Simulation summary

the reaction HCHO* → CH2* + O* on Rh(111) precovered with 1.9 acac per nm², 1.57 nm² cell, acac: acetylacetonate by r2SCAN+rVV10//rev-vdW-DF2 (remark: the same calculation in rev-vdW-DF2 missed its lab check on clean surfaces' barriers; the slab's lower magnetic state isn't used) → activation barrier from the adsorbed reactant 1.17 eV, reverse activation barrier from the separately adsorbed products 1.44 eV
dissociation of adsorbed MoOCl4 into adsorbed MoCl4 and O on Al-precovered Mo(321) (5.4 Al atoms per nm²), 1.11 nm² cell by optB88-vdW//rev-vdW-DF2 (remark: the same calculation in rev-vdW-DF2 missed its lab check on clean surfaces' barriers; an adsorbed state may be short-lived; it may split as it lands) → activation barrier from the adsorbed reactant 0.33 eV
the reaction Ru(CH3)Cp(CO)2* → Ru(cyclo[CCHCHCHCH])(CH3)(CO)2* + H* on Ru(0001) precovered with 1.9 (Cp) per nm², 1.59 nm² cell by optB88-vdW//rev-vdW-DF2 (remark: the same calculation in rev-vdW-DF2 missed its lab check on clean surfaces' barriers) → activation barrier from the adsorbed reactant 0.44 eV, energy of the transition state relative to the gas-phase reactant -2.30 eV
reaction Cu(P(CH3)3)(Cp)* → Cu(Cp)* + P(CH3)3* on Al-terminated θ-CuAl2(001) precovered with 3.3 (Cp) per nm², 1.83 nm² cell by optB88-vdW//rev-vdW-DF2 (remark: the same calculation in rev-vdW-DF2 missed its lab check on clean surfaces' barriers; the barrier may be far too high, as the path may not begin at the reactant's lowest pose; the layer rearranges into a higher form than its reference, and a lower one may exist; the search may have missed a lower arrangement of the layer) → activation barrier from the adsorbed reactant 1.13 eV, energy of the transition state relative to the gas-phase reactant 0.14 eV
HCOOH* dissociation into COOH* + H* on the Ir(111) surface at an acac coverage of 3.1 nm⁻², 1.61 nm² cell, acac: acetylacetonate by rev-vdW-DF2 (remark: this method missed its lab check on clean surfaces' barriers; the layer rearranges into a lower form than its reference; the layer has a lower arrangement that the search missed; counts from the reactant's rearranged layer; the top may be too high, as its layer is in a higher form than the reactant's; the search may have missed a lower arrangement of the layer) → activation barrier from the adsorbed reactant 0.71 eV